First-principles data

Crystal & Space group & System & Functional & Remark & Result \\
\hline
Zr2AlC MAX phase & P63/mmc & - & DFT-HSE06 & - & volume 17.2 Å³/atom \\
Na2LiSb & F-43m & - & optB88-vdW & - & electron effective mass 0.27 m_e \\
LiTaIrGa & F-43m & - & DFT-HSE06 & - & theoretical band gap 1.47 eV \\
Ba5CaSr2Ta4O18 & P-6 & - & MACE-MPA-0 (machine-learned potential) & doubtful: the cell and its end members may not have kept one structure & energy of mixing from Ba3SrTa2O9 and Ca3SrTa2O9 in the P63/m structure 29.43 meV/atom \\
BaSr2BPO3 & P63mc & - & r2SCAN+D3(BJ) & - & mean electronic relative permittivity 4.478; long-wavelength refractive index (mean over directions) 2.116; birefringence (extraordinary less ordinary index) -0.088 \\
LiCuInAlTe4 & I-4 & under uniaxial strain of +3% in the [110] direction, other dimensions fixed & PET-MAD-S 1.6 (machine-learned potential) & - & energy relative to the unstrained cell 5.069 meV/atom; uniaxial stress, positive in tension 1.785 GPa \\
Cd6S4SeTe & P3m1 & - & r2SCAN+D4 & - & theoretical smallest direct gap 0.217 eV \\
SrSn2Te3 & P-3m1 & - & DFT-PBEsol & without LO-TO splitting & highest zone-center phonon 141 cm-1 \\
Ti2GeSi3 & Cm & - & r2SCAN+SOC & - & formation energy -0.30 eV/atom \\
ScNiSn & P63mc & - & PBEsol+DMFT & - & largest lasting moment of a d shell in the paramagnet 0.098 μB; largest instantaneous moment of a d shell 0.993 μB; mass enhancement of the quasiparticles 1.201 \\
NiFeSe2 & P-4m2 & - & DFT-HSE06 & not the ground state; doubtful: it includes the strain energy of another functional's geometry & formation energy -0.33 eV/atom \\
Fe3CoPd2 & P4/mmm & - & DFT-PBEsol & - & magnetic moment 1.81 μB/atom \\
Zr3SiC & Pm-3m & - & DFT-PBEsol & - & density of states within about 0.2 eV of the Fermi level 0.764 states/eV per atom; shear modulus (Hill average) 32.85 GPa; Young's modulus (Hill average) 91.91 GPa; elastic constant C11 220.7 GPa; elastic constant C12 116.5 GPa; elastic constant C44 23.93 GPa \\
RuRhZnSn & F-43m & - & MACE-MPA-0 (machine-learned potential) & - & lowest optical phonon at the zone centre (negative if imaginary) 159.7 cm⁻¹ \\
SrCaCu2Si2 & P4mm & - & DFT-r2SCAN & - & density of states within about 0.2 eV of the Fermi level 0.441 states/eV per atom; Drude plasma energy (mean over directions) 4.267 eV; Drude plasma energy (in the basal plane) 5.091 eV; Drude plasma energy (along c) 1.668 eV; resistivity times mean free path, ρλ (mean over directions) 15.91 10⁻¹⁶ Ω m²; resistivity times mean free path, ρλ (in the basal plane) 11.26 10⁻¹⁶ Ω m² \\
Hf5Cu & P4/mmm & - & DFT-HSE06 & - & lowest optical phonon at the zone centre (negative if imaginary) 52.02 cm⁻¹ \\
V2B3 & Cmcm & under uniaxial strain of +3% in the [100] direction, other dimensions fixed & DFT-PBEsol & - & density of states within about 0.2 eV of the Fermi level 0.412 states/eV per atom; energy relative to the unstrained cell 11.27 meV/atom; uniaxial stress, positive in tension 14.25 GPa \\
Ga7N2P2As3 & R3m & +1.5% biaxial strain in the (0001) plane & DFT-r2SCAN & - & lowest optical phonon at the zone centre (negative if imaginary) 39.38 cm⁻¹ \\
PdPtSi2 & Pmn21 & - & DFT-r2SCAN & - & electron-phonon coupling constant λ 0.361; electrons' mean free path at 300 K 9.160 nm \\
Au2Ge2BiSb & Pm & +0.5% uniaxial strain along [001] & DFT-PBEsol & - & lowest optical phonon at the zone centre (negative if imaginary) 39.27 cm⁻¹ \\
TlHCl & I4/mmm & - & DFT (LDA) & - & formation energy -0.73 eV/atom \\
Hf2RuN3 & Immm & - & RPA@r2SCAN & - & formation energy -1.09 eV/atom \\
Ti6Cd2Cu & Fmmm & +2.25% uniaxial strain along [010] & r2SCAN+SOC & - & volume 17.2 Å³/atom \\
Ni3InSn2 & P6/mmm & - & DFT-HSE06 & - & volume 16.9 Å³/atom \\